DFT results

With VASP (PBEsol), we obtain for TiN (B$_{1}$) under conditions of nitrogen richness 0.98 a proportion of {100} facets of 96.6 %, a Φ$_{avg}$ of 3.25 eV and an average surface stress of 4.23 N/m.
With our DFT code (PBE, five facets), we obtain for TiRe (B$_{2}$) under conditions of rhenium richness 0 a proportion of {100} facets of 94.4 %, a relative surface area of the dominant facets of 94.4 %, a facet-to-facet variation in work function of 46 meV and an average surface stress of 0.463 N/m.
With PBE surface energies in the Wulff construction, we obtain for AuIn2 (C1) at In richness 0.2 a proportion of {100} facets of 0.000 %.
With our DFT code (PBE, five facets), we obtain for VOs (B$_{2}$) under conditions of osmium richness 1 a proportion of {100} facets of 10.3 % and a Φ$_{avg}$ of 4.38 eV.